DFT results

Task: estimate the r2SCAN on r2SCAN+rVV10 geometries result for a surface Al atom (bonded to 4 O, and to Br of the adsorbate; 1.4 Å below the adsorbate-free surface's top heavy atom) beside reacted SiBr4 (split into Br3HOSi (with OH from the slab, with no bond to the surface) and Br (on Al)) on OH-terminated amorphous Al₂O₃ (7.2 OH nm⁻²) (surface coverage 0.90 nm⁻²) (remark: one small patch, and a learned potential made the glass; the surface is metastable, as it has a lower form; other products may be lower).
Answer: Bader charge of Al (ground state) 2.46 e and Bader charge of Al (with the core hole, counting its charge) 2.76 e

Q: What does r2SCAN on r2SCAN+rVV10 geometries give for a surface Al atom (bonded to 3 N, and to Cl of the adsorbate; 1.8 Å below the adsorbate-free surface's top heavy atom) beside reacted AlCl3 (split into AlCl2 (on Al and F) and Cl (on Al)) on F/AlN(0001) at θ = 0.75 F per surface Al (surface coverage 1.00 nm⁻²) (remark: the slab has an unscreened polarization field; other products may be lower)?
A: The Bader charge of Al (ground state) is 2.39 e and the Bader charge of Al (with the core hole, counting its charge) is 2.63 e.

Q: What does r²SCAN give for amorphous TeO₂ with one added Al atom (charge state +3, ground-state site in each structural model, averaged over models) (remark: a learned potential made the glass)?
A: The Bader charge of Al is 2.58 e and the net spin moment is 0 μB.

Q: What does r²SCAN give for Al migration by the interstitial mechanism in TaN in P-6m2?
A: The Bader charge of Al (at the transition state) is 1.82 e, the magnetic moment of Al (at the transition state) is 0.0 μB, the relaxation volume (at the transition state) is 21.9 Å³, the shortest Al-N distance (at the transition state) is 1.76 Å and the shortest Al-Ta distance (at the transition state) is 2.27 Å.

Task: estimate the r²SCAN result for Al migration by the interstitial mechanism in MoC in P-6m2.
Answer: Bader charge of Al (in the lowest state) 2.11 e, magnetic moment of Al (in the lowest state) 0.0 μB, relaxation volume (in the lowest state) 14.4 Å³, shortest Al-C distance (in the lowest state) 1.84 Å and shortest Al-Mo distance (in the lowest state) 2.32 Å

Q: What does r²SCAN give for Al on Ti's site in TiB2 in P6/mmm?
A: The Bader charge of Al is 2.44 e, the magnetic moment of Al is 0.0 μB, the relaxation volume is -0.7 Å³, the shortest Al-B distance is 2.37 Å and the shortest Al-Ti distance is 3.02 Å.

Q: What does r2SCAN on r2SCAN+rVV10 geometries give for an Al atom (in CH3AlCl; bonded to C and Cl, and to 2 O of the surface) of reacted AlMe2Cl (split into CH3AlCl (on O) and CH3 (on Si)) on a-SiO₂ (4.1 F/nm²) (surface coverage 0.69 nm⁻²) (remark: one small patch, and a learned potential made the glass; the surface is metastable, as it has a lower form; other products may be lower)?
A: The Bader charge of Al (ground state) is 2.38 e, the Bader charge of Al (with the core hole, counting its charge) is 2.61 e and the adsorbate's gain of Bader electrons with the core hole (which overstates the charge transfer) is 0.24.

Task: estimate the r2SCAN+rVV10 result for one Al atom on free-standing monolayer 1H-MoS2 with a vacancy of one Mo and three of its S neighbours (cut from the upper face) (where it lands from below).
Answer: Bader charge of Al 1.86 e, Hirshfeld moment of Al 0.07 μB, net spin moment 1 μB, shortest Al-S distance 2.28 Å and shortest Al-Mo distance 2.67 Å